We ran r2SCAN on the (001) surface of GdTa3O9 in C2/m (top layer Gd, then 2 O, from the bulk band edges) and found that its ionization potential (IP) is 6.0 eV.
We ran r2SCAN on the (001) surface of tetragonal lanthanum oxyfluoride (top layer half a layer of F, then La, from the bulk band edges) and found that its ionization potential (IP) is 6.9 eV.
When the (20-1) surface of Cu2ZrTe2Se in C2/m (top layer Se, then Te, from the bulk band edges) is calculated with HSE06, the ionization potential (IP) is 4.9 eV.
When the (001) surface of Mg2SnGeP4 in I-4 (ending in half a plane of P over MgSn, from the bulk band edges) is calculated with HSE06, the ionization potential (IP) is 5.9 eV.
We ran HSE06 on the (010) surface of serrabrancaite (MnPO4·H2O) (top layer 2 O, then 2 H and P, from the bulk band edges) and found that its ionization potential (IP) is 9.1 eV.
We ran HSE06 on the (100) surface of rock-salt SrTe in Fm-3m (ending in SrTe over SrTe, from the bulk band edges) and found that its ionization potential (IP) is 4.9 eV.
When the (111) surface of half-Heusler TiPtGe in F-43m (top layer Ti, then Pt, from the bulk band edges) is calculated with HSE06, the ionization potential (IP) is 4.2 eV.
When the (010) surface of SrTaF7 in P21/m (ending in F over F and SrTaF3, from the bulk band edges) is calculated with HSE06, the ionization potential (IP) is 11.1 eV.
We ran HSE06 on the (001) surface of Nb2RuPdSn2 in I-42d (top layer RuPd, then Nb2Sn2, from the bulk band edges) and found that its ionization potential (IP) is 4.5 eV.
When the (100) surface of Mg6GeO8 in Fm-3m (top layer Mg2GeO4, then O, from the bulk band edges) is calculated with r2SCAN, the ionization potential (IP) is 6.4 eV.
When the (10-1) surface of Cs6GaSb3 in P21/m (top layer Cs, then Cs and Ga, from the bulk band edges) is calculated with r2SCAN+rVV10, the ionization potential (IP) is 2.3 eV.
We ran HSE06 on the (1-10) surface of Nb2S9 in P-1 (top layer S, then S and 2 S, from the bulk band edges) and found that its ionization potential (IP) is 5.5 eV.
When the (10-2) surface of C6H16Ag2Cl4N2 in P21/c (ending in 2 H (out of 3 H) over C, H (out of 3 H) and Cl, from the bulk band edges) is calculated with r2SCAN+rVV10, the ionization potential (IP) is 6.2 eV.
We ran r2SCAN+rVV10 on the (101) surface of RbPrTe4 in P4/nbm (top layer Te, then Te, from the bulk band edges) (remark: 4f levels left out) and found that its ionization potential (IP) is 4.2 eV.
We ran HSE06 on the (11-20) surface of LaMgCuP2 in P3m1 (top layer LaMgCuP2, then LaMgCuP2, from the bulk band edges) and found that its ionization potential (IP) is 4.0 eV.
When the (10-11) surface of 9R-barium manganite (top layer BaO, then Ba, from the bulk band edges) is calculated with HSE06, the ionization potential (IP) is 4.7 eV.
We ran r2SCAN on the (100) surface of Ca2Ru3O8 in C2/m (top layer Ca, then 2 O, from the bulk band edges) and found that its ionization potential (IP) is 2.9 eV.
When the (20-21) surface of Yb4Mg3H14 in P-62m (ending in 4 H (out of 5 H) over H, from the bulk band edges) is calculated with r2SCAN, the ionization potential (IP) is 3.2 eV.
We ran r2SCAN on the (001) surface of InNb3O9 in P21 (ending in 2 O over In, O and O, from the bulk band edges) and found that its ionization potential (IP) is 7.7 eV.
When the (001) surface of ZnScInS4 in Imma (ending in half a plane of Zn over In2S4, from the bulk band edges) is calculated with HSE06, the ionization potential (IP) is 7.0 eV.
When the (10-11) surface of SrAs in P-62m (top layer half a layer of Sr, then As, from the bulk band edges) is calculated with r2SCAN+rVV10, the ionization potential (IP) is 2.8 eV.
When the (10-10) surface of rubidium hexafluorohafnate in P-3m1 (top layer Rb, then F, from the bulk band edges) is calculated with HSE06, the ionization potential (IP) is 9.0 eV.
When the (110) surface of Ca3Al2N4 in C2/c (top layer Ca, then N, from the bulk band edges) is calculated with r2SCAN, the ionization potential (IP) is 3.2 eV.
When the (01-12) surface of ZnIrF6 in R-3 (top layer F, then 2 F, from the bulk band edges) is calculated with HSE06, the ionization potential (IP) is 9.4 eV.
When the (011) surface of CrVO4-type iron vanadate (top layer 3 O, then O, from the bulk band edges) is calculated with HSE06, the ionization potential (IP) is 9.1 eV.
We ran r2SCAN+U on the (010) surface of AgMoF6 in P-1 (ending in F over 2 F, from the bulk band edges) and found that its ionization potential (IP) is 6.9 eV.
When the (102) surface of BaAgTeF in P4/nmm (top layer AgF, then Te, from the bulk band edges) is calculated with r2SCAN+rVV10, the ionization potential (IP) is 4.2 eV.
We ran r2SCAN on the (001) surface of metavariscite AlPO4·2H2O (top layer half a layer of H, then O, from the bulk band edges) and found that its ionization potential (IP) is 8.2 eV.
When the (110) surface of Rb3AuPb4 in Pmmn (top layer half a layer of Rb, then Rb and Pb, from the bulk band edges) is calculated with HSE06, the ionization potential (IP) is 2.5 eV.
We ran r2SCAN+U on the (001) surface of Y3WO7 in C2221 (ending in Y2O3 over 2 O, from the bulk band edges) and found that its ionization potential (IP) is 3.1 eV.
We ran HSE06 on the (001) surface of AgAlSiSe4 in I-4 (top layer half a layer of Al, then 2 Se, from the bulk band edges) and found that its ionization potential (IP) is 6.3 eV.
When the (101) surface of melilite Sr2CoGe2O7 (top layer O (out of GeO), then Sr, O, O, Ge (out of GeO) and O, from the bulk band edges) is calculated with r2SCAN+U, the ionization potential (IP) is 4.9 eV.